First-principles data

RuSn [Pm-3m]; WC; mean atomic volume 16.4 Å^3/atom
YNiP2 [I-4m2]; DFT (PBEsol); bulk modulus B 134 GPa
CoPd7 [Fm-3m]; EAM (force field); lowest ω_opt(Γ) (< 0 if imaginary) 77.62 1/cm
selenium disulphide (SeS2) [C2], +0.5% uniaxial strain along [010]; r2SCAN+D3(BJ); calculated band gap 1.72 eV
Hf3PtSe8 [P-3m1]; r2SCAN+SOC (remark: doubtful: it includes the strain energy of another functional's geometry); formation energy -1.27 eV/atom
BaLa2Cu [P4mm], on the lattice of BaLa2Ag; DFT (PBEsol); room-temperature resistivity 103.4 μΩ cm
Ti3Fe3Ir3InGa2 [Imm2]; SOGGA; DOS within ~0.4 eV of EF 0.391 states/eV per atom; TiFeIrGa–TiFeIrIn mixing energy (F-43m endmembers as reference) 9.014 meV/atom
InAl2P3 [Imm2], at 2 GPa; r2SCAN meta-GGA; mean atomic volume 21.5 Å^3/atom